Simulation summary

At the r2SCAN+rVV10 level, Sb_3 cluster adsorbed on Cu(100) (lowest-energy structure found, unreacted with the surface) (remark: this method missed its lab check) shows an energy per atom to break the cluster up completely into isolated adatoms on the surface of 0.01 eV, an energy to remove one atom from the cluster as an isolated adatom of -0.09 eV and a binding energy per atom relative to free atoms (positive = bound) of 3.83 eV.
At the DFT (PBEsol) level, Sb_3 on H-terminated Si(100)-(2×1), one H per dimer atom (lowest-energy structure found, unreacted with the surface) (remark: the same calculation in r2SCAN+rVV10 missed its lab check; rests on an intact structure that is metastable against reacting with the surface) shows an energy per atom to break the cluster up completely into isolated adatoms on the surface of 1.31 eV, an energy to remove one atom from the cluster as an isolated adatom of 1.91 eV and a binding energy per atom relative to free atoms (positive = bound) of 2.17 eV.
According to r2SCAN+rVV10, Zn_2 cluster adsorbed on Ti(0001) (lowest-energy structure found, unreacted with the surface) (remark: this method missed its lab check; the slab's magnetism may be an artefact) has an energy per atom to break the cluster up completely into isolated adatoms on the surface of 0.09 eV, an energy to remove one atom from the cluster as an isolated adatom of 0.18 eV, a formation energy per atom with respect to bulk metal of -0.12 eV and a binding energy per atom relative to free atoms (positive = bound) of 1.80 eV.
According to r2SCAN+rVV10, Co_n (n = 3) on an α-cristobalite SiO2(101) slab with 4.9 surface Si-H bonds per nm² (lowest-energy structure found, unreacted with the surface) (remark: this method missed its lab check; rests on an intact structure that is metastable against reacting with the surface; the flat form may be barely stable, or a saddle) has an energy per atom to break the cluster up completely into isolated adatoms on the surface of 1.61 eV, an energy to remove one atom from the cluster as an isolated adatom of 2.50 eV and a binding energy per atom relative to free atoms (positive = bound) of 2.04 eV.
According to DFT (PBEsol), a 4-atom Mn cluster on monolayer MoS2 (lowest form found, unreacted with the surface) (remark: the same calculation in r2SCAN+rVV10 missed its lab check; rests on an intact structure that is metastable against reacting with the surface; its magnetic state differs between methods) has an energy per atom to break the cluster up completely into isolated adatoms on the surface of 0.81 eV and an energy to remove one atom from the cluster as an isolated adatom of 0.94 eV.
At the r2SCAN+rVV10 level, a cluster of 3 manganese atoms on hydroxylated monoclinic HfO2(-111) with 2.3 terminal OH per nm² and 2.3 bridging OH per nm² (lowest-energy structure found, unreacted with the surface) (remark: this method missed its lab check) shows an energy per atom to break the cluster up completely into isolated adatoms on the surface of 0.47 eV and a binding energy per atom relative to free atoms (positive = bound) of 1.83 eV.
According to DFT (PBEsol), Au_2 on clean β-Si3N4(0001) (lowest-energy structure found, unreacted with the surface) (remark: the same calculation in r2SCAN+rVV10 missed its lab check; the surface is metastable, as it has a lower form; the flat form isn't level) has an energy per atom to break the cluster up completely into isolated adatoms on the surface of 0.42 eV and an energy to remove one atom from the cluster as an isolated adatom of 0.84 eV.
According to r2SCAN+rVV10, Zn_6 on clean NiAl(110) (lowest-energy structure found, unreacted with the surface) (remark: this method missed its lab check; a larger cell may hold a lower, longer shape) has an energy per atom to break the cluster up completely into isolated adatoms on the surface of 0.16 eV, an energy to remove one atom from the cluster as an isolated adatom of 0.22 eV, a formation energy per atom with respect to bulk metal of 0.01 eV, a binding energy per atom relative to free atoms (positive = bound) of 1.67 eV, an E_4 + E_2 − E_N (adsorbed clusters, N the total number of atoms) of 0.60 eV and an E_3 + E_3 − E_N (adsorbed clusters, N the total number of atoms) of 0.55 eV.
According to r2SCAN+rVV10, Au_n (n = 2) on O-precovered Mo(110) (½ ML O in threefold hollows, 2×1 periodicity) (lowest-energy structure found, unreacted with the surface) (remark: this method missed its lab check) has an energy per atom to break the cluster up completely into isolated adatoms on the surface of 0.10 eV, an energy to remove one atom from the cluster as an isolated adatom of 0.20 eV, a formation energy per atom with respect to bulk metal of 0.39 eV and a binding energy per atom relative to free atoms (positive = bound) of 3.43 eV.
At the DFT (PBEsol) level, a 5-atom Fe cluster on monolayer MoTe2 (lowest form found, unreacted with the surface) (remark: the same calculation in r2SCAN+rVV10 missed its lab check; an atom lies within the surface; includes the cost of raising sunken adatoms to the surface) shows an energy per atom to break the cluster up completely into isolated adatoms on the surface of -0.84 eV.
At the RPBE level, a supported silver cluster of 6 atoms on uncovered CoSi2(111) (Si-Co-Si trilayer-terminated) (lowest-energy structure found, unreacted with the surface) (remark: the same calculation in r2SCAN+rVV10 missed its lab check) shows an energy per atom to break the cluster up completely into isolated adatoms on the surface of -0.31 eV, an energy to remove one atom from the cluster as an isolated adatom of -0.37 eV, a formation energy per atom with respect to bulk metal of -0.05 eV, a binding energy per atom relative to free atoms (positive = bound) of 2.06 eV, an E_4 + E_2 − E_N (adsorbed clusters, N the total number of atoms) of -0.17 eV and an E_3 + E_3 − E_N (adsorbed clusters, N the total number of atoms) of -0.14 eV.
At the RPBE level, Bi_2 on clean RuAl(110) (lowest-energy structure found, unreacted with the surface) (remark: the same calculation in r2SCAN+rVV10 missed its lab check) shows an energy per atom to break the cluster up completely into isolated adatoms on the surface of 0.02 eV, an energy to remove one atom from the cluster as an isolated adatom of 0.05 eV and a binding energy per atom relative to free atoms (positive = bound) of 3.25 eV.
According to r2SCAN+rVV10, a 2-atom Pt cluster on Rh(111) (lowest form found, unreacted with the surface) (remark: this method missed its lab check; the slab's magnetism may be an artefact) has an energy per atom to break the cluster up completely into isolated adatoms on the surface of 0.21 eV, an energy to remove one atom from the cluster as an isolated adatom of 0.42 eV, a formation energy per atom with respect to bulk metal of 0.95 eV and a binding energy per atom relative to free atoms (positive = bound) of 5.16 eV.
At the DFT (PBEsol) level, a 3-atom Rh cluster on θ-TaN(0001) with a full layer of NH in the sites of the next N (lowest-energy structure found, unreacted with the surface) (remark: the same calculation in r2SCAN+rVV10 missed its lab check; the intact adatom is only metastable; an idealized termination) shows an energy per atom to break the cluster up completely into isolated adatoms on the surface of 1.76 eV.